Simulation summary

DD-PBE0 on HSE06 geometries gives a Li_{Ga}-Fe_{Ga} pair in beta-Ga2O3 (defect charge -2, S = 5/2, Ga positions (6 × O, d_avg = 2.00 Å) and (6 × O, d_avg = 2.00 Å), ~C1 point symmetry) a net spin magnetization summed over all Fe sites of 4.29 electrons, a net spin magnetization summed over all Ga sites of 0.04 electrons, a net spin magnetization summed over all Li sites of 0.00 electrons and a net spin magnetization summed over all O sites of 0.67 electrons.